First-principles data

We ran GAM on TiHf3Sc6N8 (Cm, No. 8) (remark: doubtful: it includes the strain energy of another functional's geometry) and found that its energy of mixing from Sc3Hf2N4 and Sc3Ti2N4 in the R-3m structure is 2.238 meV/atom.